DFT results

HISS run on rhombohedral graphite (C) in R-3m (remark: doubtful: the k-points may have missed a band edge, or a crossing of bands) finished: theoretical gap between filled and empty levels = 0.047 eV
DFT-r2SCAN run on D019 Mg3Y in P6_3/mmc, neutral Mg self-interstitial, 24-atom supercell, Y-rich conditions finished: formation energy = 1.63 eV